With r²SCAN+rVV10, we obtain for NiAl(110)/Zr-terminated CaZrO<sub>3</sub>(010) an interface distance d<sub>int</sub> of 2.17 angstrom. With r²SCAN+rVV10, we obtain for Zr(0001)/TeO<sub>2</sub>(101) (remark: the interface didn't stay intact) an interface distance d<sub>int</sub> of -0.74 angstrom. Calculations on Cu3Au(111) on Mg-ended KMgF3(001) (cubic perovskite structure) with r²SCAN+rVV10 yield an interface distance d<sub>int</sub> of 2.52 angstrom. Calculations on W(110)/SrO-terminated SrTiO<sub>3</sub>(001) with r²SCAN+rVV10 (remark: the interface didn't stay intact) yield an interface distance d<sub>int</sub> of 2.33 angstrom. With r²SCAN+rVV10, we obtain for Cu(111)/TeO<sub>2</sub>(100) an interface distance d<sub>int</sub> of 2.06 angstrom. With r²SCAN+rVV10, we obtain for Bi(0001)/LiGaO<sub>2</sub>(010) an interface distance d<sub>int</sub> of 2.36 angstrom. Calculations on Al(111)/N-terminated Ti<sub>3</sub>AlN(001) with r²SCAN+rVV10 yield an interface distance d<sub>int</sub> of 2.06 angstrom. Calculations on Mo(110)/LiYF<sub>4</sub>(112) with r²SCAN+rVV10 yield an interface distance d<sub>int</sub> of 2.02 angstrom. Calculations on Ir(111)/diamond-type C(111) with r²SCAN+rVV10 yield an interface distance d<sub>int</sub> of 1.95 angstrom. Calculations on Ni(001)/LiTaO<sub>3</sub>(11−20) with r²SCAN+rVV10 yield an interface distance d<sub>int</sub> of 1.57 angstrom. Calculations on NiAl(110) on ZrO2(210) (polar orthorhombic hafnia structure) with r²SCAN+rVV10 yield an interface distance d<sub>int</sub> of 1.82 angstrom. Calculations on Y(0001)/ε-TaN-type TaN(10−11) with r²SCAN+rVV10 yield an interface distance d<sub>int</sub> of 1.42 angstrom.